compound  space group  system  measured  functional  remark  result
Ca3MgF8  Immm  -  -  HSE  -  average bond length from Ca to its 6 closest atoms 2.259 Å
tetragonal TiAg3Zn12 intermetallic  P4/mmm, tetragonal  neutral vacancy on the Ag sublattice (site 2 of 2), 32-atom cell  -  HISS  -  mean density of states in a window of roughly ±0.4 eV centred on EF 0.263 states/eV per atom
tetragonal Sr2Ir3AgSn4 intermetallic  P-4m2, tetragonal  neutral vacancy on the Sn sublattice (site 2 of 3), 30-atom cell, from the pure elements  -  HSE  doubtful: it includes the strain energy of another functional's geometry  E_f 2.9 eV
tetragonal lanthanum ruthenium germanide (LaRuGe3)  I4mm, tetragonal  neutral vacancy on the La sublattice, 25-atom cell  -  N12  -  mean density of states in a window of roughly ±0.4 eV centred on EF 0.526 states/eV per atom
WMoRu5Ir  Amm2  -  -  GGA-PBEsol  -  mean density of states in a window of roughly ±0.4 eV centred on EF 0.853 states/eV per atom
monoclinic Au3Ag4 intermetallic  C2/m, monoclinic  (100) slab, 12.3 Å film  -  EAM (force field)  -  specific surface energy 1.2 J/m2
rutile germania  P4_2/mnm, tetragonal  Ge-site Pb, 25% Pb  undoped GeO2 (rutile, P42/mnm): band gap = 4.68 eV  DD-r2SCANH+SOC  -  calculated largest energy gap near the Fermi level 3.667 eV; calculated energy of the lowest unoccupied state relative to the highest occupied state 3.667 eV
LaH2Cl  -  neutral H vacancy (6-fold site) in a sheet, 72-atom cell  -  r²SCAN  -  conduction band minimum below the vacuum level 4.0 eV
tetragonal barium tin phosphide (Ba4SnP)  P4/mmm, tetragonal  (101) slab, 13.7 Å film  -  GGA-PBEsol  -  specific surface energy 0.4 J/m2
rhombohedral Sc4Ir3Ag intermetallic  R-3m, rhombohedral  neutral vacancy on the Sc sublattice (next to 3 Ag, 5 Ir and 6 Sc), 32-atom cell, from the pure elements  -  HSE  doubtful: it includes the strain energy of another functional's geometry  E_f 3.6 eV
MgHfFe4  F-43m  -  -  PBEsol+DMFT  -  maximum long-time d-shell magnetic moment in the paramagnetic phase 0.963 μB; max. d-shell μ_inst 1.982 μB
monoclinic Co2Ni3Al2 intermetallic  C2/m, monoclinic  -  -  PET-OMat-S (machine-learned potential)  -  lowest q = 0 optical phonon frequency ν_opt (minus sign if imaginary) 132.3 1/cm